We ran DFT-r2SCAN on an O atom (bonded to 1 In and 2 Ga; 3.28 Å from the defect) at interstitial H (charge +1; as a hydroxyl; nearest metals Ga at 2.4 Å, Ga at 2.5 Å, In at 2.7 Å, Ga at 2.8 Å and In at 3.5 Å) in amorphous InGaZnO₄ with a low mass density of 5.53 g cm⁻³ (remark: not checked against measurements; a learned potential made the glass; without the cell's charged background, about 0.2 eV higher per unit of positive charge; with the core hole its sign may differ) and found that its initial-state O 1s binding energy relative to the average for oxygen in the defect-free film is 0.15 eV and its ΔEB(O 1s, initial state) with respect to the same site in the defect-free cell is 0.06 eV.
We ran DFT-r2SCAN on an O atom (bonded to 3 In; 2.76 Å from the defect) at interstitial H (charge -1; as H on metal; nearest metals In at 1.9 Å, Ga at 2.4 Å, In at 2.6 Å, Ga at 2.9 Å and In at 3.0 Å) in amorphous In-Ga-O with In:Ga = 2:1 (remark: not checked against measurements; a learned potential made the glass; usually not the lowest form at this charge; without the cell's charged background, about 0.2 eV higher per unit of positive charge; with the core hole its sign may differ) and found that its initial-state O 1s binding energy relative to the average for oxygen in the defect-free film is -0.50 eV and its ΔEB(O 1s, initial state) with respect to the same site in the defect-free cell is 0.07 eV.
When an O atom (bonded to 1 In, 1 Ga and 2 Zn; 3.58 Å from the defect) at an O vacancy holding one H (charge +1; as H on metal; the missing O was bonded to 2 In and 2 Zn; nearest metals Zn at 1.9 Å, In at 2.0 Å, In at 2.2 Å, Zn at 2.4 Å and Zn at 3.0 Å) in amorphous In-Ga-Zn-O (In:Ga:Zn = 5:1:6) is calculated with DFT-r2SCAN (remark: not checked against measurements; a learned potential made the glass; without the cell's charged background, about 0.2 eV higher per unit of positive charge; with the core hole its sign may differ), the initial-state O 1s binding energy relative to the average for oxygen in the defect-free film is 0.10 eV and the ΔEB(O 1s, initial state) with respect to the same site in the defect-free cell is -0.04 eV.
We ran DFT-r2SCAN on an O atom (bonded to 1 In, 1 Ga and 1 Zn; 2.76 Å from the defect) at an O vacancy holding one H (charge +1; as H on metal; the missing O was bonded to 1 In, 1 Ga and 2 Zn; nearest metals Ga at 1.9 Å, Zn at 2.0 Å, Zn at 2.4 Å, In at 2.8 Å and Zn at 3.6 Å) in amorphous In-Ga-Zn-O (In:Ga:Zn = 1:3:6) (remark: not checked against measurements; a learned potential made the glass; without the cell's charged background, about 0.2 eV higher per unit of positive charge; with the core hole its sign may differ) and found that its initial-state O 1s binding energy relative to the average for oxygen in the defect-free film is 0.11 eV and its ΔEB(O 1s, initial state) with respect to the same site in the defect-free cell is 0.12 eV.